DFT results

* Hf3Zr2Se10 (C2/m), sheet, 2 layers: HSE06+D3 cleavage energy 0.26 J/m2
* InSe2 (C2/m), atomically thin sheet, 3 layers: r²SCAN+D3(BJ) cleavage energy 0.31 J/m2
* Te2Se (R3m), sheet, 1 layer: MACE-MPA-0+D3(BJ) (machine-learned potential) cleavage energy 0.54 J/m2
* HfS2 (hafnium(IV) sulfide) (R-3m), atomically thin sheet, 3 layers: r²SCAN+D3(BJ) cleavage energy 0.33 J/m2
* Bi3Sb3S2Te7 (P1), atomically thin sheet, 1 layer: rVV10 cleavage energy 0.40 J/m2
* Ga3SeS2 (Cm), atomically thin sheet, 1 layer: r²SCAN+D3(BJ) cleavage energy 0.28 J/m2
* TiCl2 (Fmm2), sheet, 2 layers: r²SCAN+D3(BJ) cleavage energy 0.31 J/m2
* ordered Sn0.8Ge0.2SSe (Cm), atomically thin sheet, 2 layers: r²SCAN+rVV10 cleavage energy 0.31 J/m2
* SnGeTe3 (P-31m), atomically thin sheet, 2 layers: r²SCAN+rVV10 cleavage energy 0.34 J/m2
* TaZrHf2S8 (C2/m), atomically thin sheet, 1 layer: r²SCAN+D3(BJ)-ATM cleavage energy 0.29 J/m2
* VZr3Se8 (R-3m), atomically thin sheet, 2 layers: rVV10 cleavage energy 0.38 J/m2
* CoO8Cl2 (R-3), atomically thin sheet, 1 layer: rVV10 cleavage energy 0.22 J/m2
* Ga2RaBr6 (R3), atomically thin sheet, 4 layers: rVV10 cleavage energy 0.22 J/m2
* ZnIn2S4 (zinc thioindate) (P6_3mc), atomically thin sheet, 2 layers: rev-vdW-DF2 cleavage energy 0.57 J/m2
* ordered In0.5Ga0.5Se (P3m1), atomically thin sheet, 1 layer: PET-OMat-S+D3(BJ) (machine-learned potential) cleavage energy 0.30 J/m2
* SiSb2Te4 (R-3m), sheet, 2 layers: optPBE-vdW cleavage energy 0.31 J/m2